{"formula": "NaOH", "sg": "Pnma", "xc": "r²SCAN+rVV10", "bulk elastic modulus [GPa]": 36}